Calculated properties

Q: What does r2SCAN+rVV10 give for the reaction O-SiHCl2* + NH2 → O-SiCl2* + NH3 (hydrogen abstraction by a radical; following O-H* + SiHCl3 → O-SiHCl2* + HCl; the grafted Si is bonded to one O of the surface) on α-cristobalite SiO2(101) surface with 4.9 single silanol groups/nm² (periodic cell with a 1.63 nm² cross section) (remark: charges from the smooth valence density)?
A: The Bader charge QB (reacting Si, TS) is 2.80 e, the Bader charge QB (reacting H, TS) is -0.41 e and the Bader charge QB (reacting N, TS) is -0.88 e.

Q: What does r2SCAN+rVV10 give for the etch step (*N)2(*NH)SiF + H2O(g) → (*N)2SiF(OH)···*NH2 (H2O adding across the Si-N back bond (to *NH)) on β-Si3N4(0001) with OH and NH coverages of 6.0 and 6.0 nm⁻² (periodic slab with a lateral area of 1.50 nm²) (remark: the surface is metastable, as it has a lower form; charges from the smooth valence density)?
A: The net atomic charge of the reacting Si in the TS from Bader analysis is 3.16 e, the net atomic charge of the reacting N in the TS from Bader analysis is -1.90 e, the net atomic charge of the reacting O in the TS from Bader analysis is -1.40 e and the net atomic charge of the reacting H in the TS from Bader analysis is 0.60 e.